Calculated properties

1. P63mc BeO(11-20) on I-42d SiO2(101): r²SCAN+rVV10 separation work 1.22 J m-2, dipole-induced potential shift at the interface -0.93 eV
2. Hf2Si(101) on NbAs(001): r²SCAN+rVV10 (remark: the work of separation and contact potential missed their lab checks) separation work 2.05 J m-2, interfacial contact potential -0.96 eV
3. Li(110) on trigonal SiO2(01-11): r²SCAN+rVV10 (remark: this method failed a lab check: work of separation) separation work 1.89 J m-2
4. TaAs(001) on RhTe(10-10): r²SCAN+rVV10 (remark: the work of separation and contact potential missed their lab checks) separation work 0.83 J m-2, interfacial contact potential -0.50 eV
5. Mo5Si3(100) on SiO2(001) [I-42d]: r²SCAN+rVV10 (remark: this method failed a lab check: work of separation) separation work 1.13 J m-2
6. Pnma PtSi(100) on P3121 GeO2(10-10): r²SCAN+rVV10 (remark: this method failed a lab check: work of separation) separation work 1.89 J m-2
7. Cmcm TiSi2(010) on Fm-3m TbTe(100): r²SCAN+rVV10 (remark: the work of separation and contact potential missed their lab checks) separation work 1.82 J m-2, interfacial contact potential 1.52 eV
8. Ir(111)/SiO2(111) (α-cristobalite type) interface: r²SCAN+rVV10 (remark: this method failed a lab check: a work of adhesion's change between two substrates) ideal work of separation (W_sep) 0.28 J m-2, Wad (capped at 2γ_metal) 0.28 J m-2, contact angle 154 degrees
9. W(110)/γ-LiAlO2-type LiAlO2(100) interface: r²SCAN+rVV10 (remark: this method failed a lab check: a work of adhesion's change between two substrates) ideal work of separation (W_sep) 1.55 J m-2, Wad (capped at 2γ_metal) 1.55 J m-2, contact angle 127 degrees
10. W(110) on TiC(110) (rock salt structure): r²SCAN+rVV10 ideal work of separation (W_sep) 5.02 J m-2, Wad (capped at 2γ_metal) 5.02 J m-2, contact angle 73 degrees
11. P-3m1 AgScSe2(10-12) on I-42d CuBSe2(110): r²SCAN+rVV10 separation work 0.57 J m-2
12. K(110)/γ-LiAlO2-type LiAlO2(100) interface: r²SCAN+rVV10 (remark: this method failed a lab check: a work of adhesion's change between two substrates) ideal work of separation (W_sep) 0.30 J m-2, Wad (capped at 2γ_metal) 0.30 J m-2, contact angle 10 degrees
13. NbSe3(001) on CoGa(110): r²SCAN+rVV10 separation work 1.17 J m-2, minimum interfacial distance 2.33 angstrom, interfacial contact potential 0.34 eV
14. Ba3SiO5(112) on LiI(110): r²SCAN+rVV10 separation work 0.60 J m-2
15. P-43m Cu3NbSe4(110) on P-4m2 InGaSb2(100) [zincblende (110)]: r²SCAN+rVV10 separation work 0.48 J m-2
16. Cmc21 Rb2S3(100) on Pn-3m Cu2O(110): r²SCAN+rVV10 separation work 0.81 J m-2
17. R-3m SrSn2As2(0001) on P3221 SiO2(10-10): r²SCAN+rVV10 (remark: this method failed a lab check: work of separation) separation work 0.44 J m-2
18. MoP(10-11) on B(10-11): r²SCAN+rVV10 (remark: this method failed a lab check: work of separation) separation work 3.28 J m-2
19. TaN(10-10) [P-62m] on Bi2GeO5(110): r²SCAN+rVV10 (remark: this method failed a lab check: work of separation) separation work 3.04 J m-2
20. SrS(100) on SiO2(001) [I-42d]: r²SCAN+rVV10 separation work 0.50 J m-2, dipole-induced potential shift at the interface -1.47 eV
21. Pt(111)/CuAl2-type Ni2B(112) interface: r²SCAN+rVV10 (remark: the work of adhesion missed its lab check) ideal work of separation (W_sep) 4.07 J m-2, Wad (capped at 2γ_metal) 3.70 J m-2, contact angle 0 degrees
22. PbS(100) on SiC2N4(100): r²SCAN+rVV10 separation work 0.16 J m-2, minimum interfacial distance 3.24 angstrom, dipole-induced potential shift at the interface 0.21 eV
23. Cmcm ZrSi2(010) on Pna21 MgSiN2(010): r²SCAN+rVV10 (remark: this method failed a lab check: work of separation) separation work 2.52 J m-2
24. cubic C(110) on Cu2GeS3(010): r²SCAN+rVV10 separation work 1.48 J m-2, dipole-induced potential shift at the interface 0.27 eV
25. P63/mmc Ti2GaN(10-11) on Cm B4C(010): r²SCAN+rVV10 (remark: this method failed a lab check: work of separation) separation work 3.05 J m-2
26. P63mc InN(10-10) on Cmc21 Si2N2O(100): r²SCAN+rVV10 separation work 2.38 J m-2, dipole-induced potential shift at the interface -0.79 eV
27. cubic ZnS(111)A on YOF(0001): r²SCAN+rVV10 separation work 0.69 J m-2, minimum interfacial distance 2.16 angstrom, dipole-induced potential shift at the interface 0.55 eV
28. P43212 SiO2(101) on C2/c ZrMo2O8(001): r²SCAN+rVV10 separation work 1.35 J m-2, dipole-induced potential shift at the interface -0.03 eV
29. LiTa3O8(110) on SiO2(001) [P43212]: r²SCAN+rVV10 separation work 1.95 J m-2
30. Cmcm NbB(001) on P3121 GaPO4(0001): r²SCAN+rVV10 (remark: this method failed a lab check: work of separation) separation work 2.33 J m-2
31. Al3Sc(111)/rock salt-type TiC(110) interface: r²SCAN+rVV10 ideal work of separation (W_sep) 3.56 J m-2, Wad (capped at 2γ_metal) 2.99 J m-2, contact angle 0 degrees
32. TaP(001) on TaSb2(20-1): r²SCAN+rVV10 (remark: the work of separation and contact potential missed their lab checks) separation work 1.66 J m-2, interfacial contact potential -0.45 eV